Within DFT-LDA, the (11-20) surface of ZrC (R3m) (9.9 Å film) (remark: doubtful: it includes the strain energy of another functional's geometry) is found to have a surface energy of 2.46 J/m2. Experimentally, ZrC (Fm-3m) has a mean surface energy of 0.9 J/m². Within DFT (PBE), δ-NW (11-20) (5.7 Å thick) is found to have a surface energy of 1.66 J/m2. cubic HfTe2 (001) (Fd-3m) (5.6 Å thick) was studied in r2SCAN meta-GGA, where its surface energy equals 0.38 J/m2. Within MEAM (force field), tetragonal Al5CoNi4 (110) (P4/mmm) (8.0 Å thick) is found to have a surface energy of 1.53 J/m2. The (11-20) surface of MnFe3 (R-3m) (3.6 Å film) was studied in MEAM (force field), where its surface energy equals 2.16 J/m2. Within PET-OMAD-S (machine-learned potential), C54 Si2Ti (100) (3.6 Å thick) is found to have a surface energy of 2.15 J/m2. The (11-20) surface of NaBiS2 (R-3m) (8.1 Å film) was studied in DFT (PBE), where its surface energy equals 0.35 J/m2. Within PET-OMAD-S (machine-learned potential), α-GeTe (11-20) (R3m) (10.4 Å thick) is found to have a surface energy of 0.47 J/m2. trigonal CuGaOS (11-20) (P3m1) (5.2 Å thick) was studied in revPBE (remark: doubtful: it includes the strain energy of another functional's geometry), where its surface energy equals -0.01 J/m2. Within DFT (PBE), Rh (001) (15.2 Å thick) (remark: doubtful: it includes the strain energy of another functional's geometry) is found to have a surface energy of 2.35 J/m2. cubic AlF4Li (110) (P-43m) (5.9 Å thick) was studied in SevenNet-0 (machine-learned potential), where its surface energy equals 0.24 J/m2. Within PET-OMat-S (machine-learned potential), rhombohedral HfSe4Zr (11-20) (R-3m) (9.9 Å thick) is found to have a surface energy of -0.37 J/m2. rutile-type O2Si (001) (6.7 Å thick) was studied in MACE-MPA-0 (machine-learned potential), where its surface energy equals 2.70 J/m2. Measurements on O2Si (phase not stated) find a mean surface energy of 0.307 J/m² (silica). Within SevenNet-l3i5 (machine-learned potential), a (11-20)-oriented surface of pilsenite (Bi4Te3) (R-3m) (4.4 Å thick) is found to have a surface energy of 0.22 J/m2. Within DFT (PBE), hexagonal NZr (10-10) (P63/mmc) (8.3 Å thick) is found to have a surface energy of 2.02 J/m2. A (001)-oriented surface of monteponite (CdO) (11.7 Å thick) was studied in DFT-LDA, where its surface energy equals 0.95 J/m2. As measured, CdO (Fm-3m) has a mean surface energy of 0.5 J/m² (rough surface enthalpy from heat of dissolution of powder, heat of solution calorimetry).